Computed values

(210) orthorhombic Sm2TiO5 surface, against: GaAs by HSE06, as a correction to r²SCAN (remark: 4f levels left out) => ionisation energy by HSE06 7.16 eV, electron affinity by HSE06 1.90 eV
orthorhombic uranyl chloride (UO2Cl2) (space group Pnma), (101) surface plane by HSE06, with the vacuum from r²SCAN+rVV10 => ionisation energy by HSE06 8.62 eV, electron affinity by HSE06 at the most stable face 5.17 eV
tetragonal vanadyl arsenate (VO(AsO4)) (space group P4/n), (001) surface plane by HSE06, as a correction to r²SCAN+rVV10 => ionisation energy by HSE06 9.22 eV
(110) cubic cesium antimonide surface (space group Fm-3m) by HSE06, as a correction to r²SCAN+rVV10 => ionisation energy by HSE06 2.10 eV, electron affinity by HSE06 at the most stable face 0.51 eV [experimental value: Cs3Sb (DO3, Fm-3m): electron affinity = 0.45 eV (film, approximate, p-type photocathode layer with excess Sb, optical absorption and photoemission); Cs3Sb (phase not stated): ionisation energy = 2.05 eV (intrinsic photoelectric threshold)]
RbBa3Hf3O8F3 (space group P4/nmm), (001) surface, against: CdTe by HSE06, as a correction to r²SCAN+rVV10 => ionisation energy by HSE06 4.27 eV, electron affinity by HSE06 -0.78 eV
monoclinic arsenic trisulfide (As2S3) (space group P21/c), (010) surface plane, against: water by HSE06, as a correction to r²SCAN+rVV10 => ionisation energy by HSE06 6.13 eV, electron affinity by HSE06 3.62 eV
KAgS (space group P4/nmm), (001) surface by HSE06, as a correction to r²SCAN+rVV10 => ionisation energy by HSE06 2.61 eV, electron affinity by HSE06 at the most stable face 0.86 eV
(100) orthorhombic Rb2CuP surface (space group Cmcm) by HSE06, as a correction to r²SCAN+rVV10 => ionisation energy by HSE06 1.47 eV, electron affinity by HSE06 at the most stable face -0.41 eV
(110) monoclinic InBrCl2 surface (space group C2/c) by HSE06, as a correction to r²SCAN+rVV10 => ionisation energy by HSE06 8.65 eV, electron affinity by HSE06 at the most stable face 4.41 eV
(001) monoclinic SrBi4ZnO12 surface (space group P21/m) by HSE06, as a correction to r²SCAN+rVV10 => ionisation energy by HSE06 9.22 eV, electron affinity by HSE06 at the most stable face 6.95 eV
chalcopyrite AgGaS2 (space group I-42d), (110) surface by HSE06, as a correction to r²SCAN+rVV10 => ionisation energy by HSE06 6.51 eV, electron affinity by HSE06 at the most stable face 4.15 eV
(010) monoclinic Rb2K4Mg3Si3Te6Se6 surface (space group C2) by HSE06, as a correction to r²SCAN+rVV10 (remark: from the mean of two faces 0.7 eV apart; about 0.4 eV less on a face of like energy) => ionisation energy by HSE06 5.01 eV, electron affinity by HSE06 at the most stable face 2.24 eV